Simulation summary

rev-vdW-DF2//r2SCAN+rVV10 predicts that the reaction O-H* + MoO2Cl2 → O-MoO2Cl* + HCl at a full inhibitor layer of (dimethylamino)dimethyl(octyl)silane (bound by SiMe2(nOct)(NMe2) + H* → SiC10H23* + C2H7N; 2.8 per nm²), less one molecule per cell, on amorphous SiO2 film surface with an areal OH density of 4.1/nm² (A = 1.45 nm² per cell) (remark: not checked against measurements; one patch of a glass that a learned potential made; the reference layer relaxed to a lower form; the slab has a lower form) has a transition-state energy (relative to the separated reactants) of 0.42 eV, an activation barrier (from the adsorbed state) of 0.91 eV, a reaction energy (from the separated reactants to the adsorbed products) of 0.34 eV and a reaction energy (from the separated reactants to the separated products) of 0.28 eV.
rev-vdW-DF2//r2SCAN+rVV10 gives the reaction Ru(tmm)(CO)3 → Ru(tmm)(CO)2* + CO* (Ru(tmm)(CO)3 = tricarbonyl(trimethylenemethane)ruthenium) at a full inhibitor layer of dichlorodimethylsilane (bound by SiMe2Cl2 → SiC2H6Cl* + Cl*; 1.7 per nm²), less one molecule per cell, on bare TiN(100) (1.78 nm² cell) (remark: not checked against measurements; from a constrained structure, not a true saddle) a transition-state energy (relative to the separated reactants) of 0.13 eV and a shift of the transition-state energy by the inhibitor (inhibited less uninhibited surface, each at its best site) of 0.42 eV.
rev-vdW-DF2//r2SCAN+rVV10 predicts that the reaction O-[C2H6ClSi]* + Hf(NMe2)4 → O-Hf(NMe2)3* + [C2H6ClSi]NMe2 (Hf(NMe2)4 = tetrakis(dimethylamido)hafnium) at a full inhibitor layer of dichlorodimethylsilane (bound by SiMe2Cl2 + H* → SiC2H6Cl* + HCl; 3.3 per nm²), less one molecule per cell, on amorphous HfO2 film surface with an areal OH density of 6.7/nm² (A = 1.19 nm² per cell) (remark: not checked against measurements; an unconfirmed saddle; one patch of a glass that a learned potential made) has a transition-state energy (relative to the separated reactants) of 1.14 eV and an activation barrier (from the adsorbed state) of 1.74 eV.
optB88-vdW//r2SCAN+rVV10 predicts that the reaction MoO2Cl2 → MoOCl2* + O* at a full inhibitor layer of aniline (bound by aniline → C6H6N* + ½ H2; 3.5 per nm²) on (2×1) oxygen-covered W(110) surface (½ ML in threefold sites) (A = 1.70 nm² per cell) (remark: not checked against measurements; the top may be a constrained point on the way into the layer) has a transition-state energy (relative to the separated reactants) of 0.47 eV and a shift of the transition-state energy by the inhibitor (inhibited less uninhibited surface, each at its best site) of 2.33 eV.
optB88-vdW//r2SCAN+rVV10 gives the reaction [C4H9S]* + Ru(EtCp)2 → EtCp* + [C4H9S]Ru(EtCp) (Ru(EtCp)2 = bis(ethylcyclopentadienyl)ruthenium) at a full inhibitor layer of butanethiol (bound by BuSH → C4H9S* + ½ H2; 5.7 per nm²) on (0001) face of ruthenium with atomic oxygen adsorbed in one of every four hcp hollows (2×2 periodicity) (A = 1.76 nm² per cell) (remark: not checked against measurements; a surface atom is drawn up, over an unknown barrier; from a constrained structure, not a true saddle) a transition-state energy (relative to the separated reactants) of 6.93 eV and an activation barrier (from the adsorbed state) of 7.58 eV.
optB88-vdW//r2SCAN+rVV10 predicts that the reaction [C4H9S]* + HfCp(OMe)3 → OMe* + [C4H9S]Hf(C5H5)(OMe)2 (HfCp(OMe)3 = (cyclopentadienyl)trimethoxohafnium) at a full inhibitor layer of butanethiol (bound by BuSH → C4H9S* + ½ H2; 6.1 per nm²), less one molecule per cell, on bare Cu(111) (1.48 nm² cell) (remark: not checked against measurements; from a constrained structure, not a true saddle) has a transition-state energy (relative to the separated reactants) of 2.37 eV and an activation barrier (from the adsorbed state) of 3.42 eV.